* reaction acac* → CH3C(CH)O* + CH3CO* on Co/Si-terminated CoSi2(110), acac: acetylacetonate: RPBE//rev-vdW-DF2 (remark: not checked against measurements) ΔrE for separately adsorbed species -0.21 eV
* Al(Me-amd)Cl2 adsorbed on Al/Cu-terminated θ-CuAl2(101), Me-amd: N,N'-dimethylacetamidinate: optB88-vdW//rev-vdW-DF2 (remark: the same calculation in rev-vdW-DF2 missed its lab check; some starts fell apart, so it may be short-lived) adsorbate binding energy (negative = attractive) -1.61 eV, ΔEf (vs. Al(s), CH4(g), NH3(g), HCl(g), H2(g)) -1.02 eV
* gaseous S2F10, name: disulfur decafluoride: binary-encounter-Bethe (BEB) theory on G0W0 levels//ωB97X-D3(BJ) (remark: not checked against measurements) Maxwellian electron-impact ionization rate coefficient at Te = 2 eV 2.5e-17 m³/s, Maxwellian electron-impact ionization rate coefficient at Te = 3 eV 4.8e-16 m³/s, Maxwellian electron-impact ionization rate coefficient at Te = 5 eV 6.4e-15 m³/s, Maxwellian electron-impact ionization rate coefficient at Te = 10 eV 5.8e-14 m³/s
* beta-Si3N4 (space group P63/m), Se on N's site, 2c (on the threefold axis) N site, charge -1: r2SCAN off-center displacement of Se 0.31 Å
* GaN (gallium mononitride), Li on the Ga site paired with Al on the Ga site (Li_Ga–Al_Ga), charge -1, spin 1/2, about C1 symmetry, nucleus: Ga with 4 N at 1.93 to 1.96 Å, 1.94 Å from the atom with the most spin, the higher in isotropic coupling's size of 2 such: DD-PBE0 on HSE06 geometries ⁶⁹Ga quadrupolar coupling constant CQ 15.3 MHz, net spin within the atom's Voronoi cell -0.005 electrons
* amorphous In-Zn oxide (In:Zn = 1:2), In atom (bonded to 6 O; 2.74 Å from the defect) at interstitial H (charge +1; as a hydroxyl; nearest metals Zn at 2.2 Å, In at 2.5 Å, In at 2.7 Å, Zn at 2.8 Å and Zn at 2.9 Å): r2SCAN (remark: such values missed their lab check, which had only other elements; a learned potential made the glass) ¹¹⁵In NQCC (C_Q) -289 MHz, quadrupole asymmetry parameter η 0.81
* CH3 adsorbed on Al/Ru-terminated RuAl(110): detailed balance with unit sticking on optB88-vdW//rev-vdW-DF2 (remark: the same calculation in rev-vdW-DF2 missed its lab check on binding energies) desorption rate constant at 200 °C, log10(k/s⁻¹) -4.8, desorption rate constant at 300 °C, log10(k/s⁻¹) -1.1, desorption rate constant at 400 °C, log10(k/s⁻¹) 1.5
* rhombohedral AlF3, Al-site Bi: DD-RSH-CAM ZPL of the conduction-band-to-defect transition (initial charge state +1) 9.95 eV, structural relaxation energy after a defect of charge +1 captures an electron 2.10 eV, average vibrational quantum for electron capture by a centre of charge +1 89 meV, lower limit on the Huang–Rhys factor for electron capture by a center of charge +1 23.5, classical CC-diagram barrier to nonradiative electron trapping by a defect of charge +1 7.32 eV, vertical emission energy for radiative electron capture by the +1 state 7.84 eV
* c-boron nitride, Cl on the N site (Cl_N), neutral, defect concentration 1 × 10²⁰ cm⁻³: r2SCAN + T-matrix and Boltzmann transport (remark: this method missed its lab check) lattice thermal conductivity κL at 300 K in the mass-only approximation for defect scattering 490 W m-1 K-1, κL (300 K, defect IFC perturbation only) 426 W m-1 K-1
* amorphous In-Ga oxide (In:Ga = 1:2), Ga atom (bonded to 5 O; to 4 O without the defect; 3.19 Å from the defect) at an O vacancy holding two H (charge +2; as one H on metal and a hydroxyl; the missing O was bonded to 3 Ga; nearest metals Ga at 1.8 Å, Ga at 2.3 Å, Ga at 2.7 Å, Ga at 3.0 Å and Ga at 3.0 Å): LAK on r2SCAN geometries (remark: such values missed their lab check; a learned potential made the glass) ⁷¹Ga C_Q 18.8 MHz
* α-cristobalite SiO2(101) with a single-silanol density of 4.9 nm⁻², band of the antisymmetric Al-Cl stretch of Cl bonded to Al (mixed with the Al-O stretch of OH bonded to Al and Si; one mode per cell) at the reacting site after the step O-SiMe3* + AlCl3 → O-AlCl2* + SiMe3Cl (earlier: SiMe3(NMe2) binds at O-H and loses NMe2 as HNMe2), in-plane cell area of 1.6 nm²: PBEsol (remark: not checked against measurements; the product may have lower forms; less sure, as it couples to atoms that were held) infrared intensity per cell for polarization perpendicular to the surface 0.2 km/mol
* W(CH3)6 + AlH3 → WH(CH3)5 + AlH2(CH3) (gas-phase ligand exchange): ωB97M-V//ωB97X-D3(BJ) (remark: not checked against measurements) heat of reaction ΔH at 298 K -47.1 kJ/mol, reaction Gibbs free energy (T = 100 °C, p = 1 bar) -62.8 kJ/mol, reaction Gibbs free energy (T = 200 °C, p = 1 bar) -66.5 kJ/mol, reaction Gibbs free energy (T = 300 °C, p = 1 bar) -70.1 kJ/mol, reaction Gibbs free energy (T = 400 °C, p = 1 bar) -73.6 kJ/mol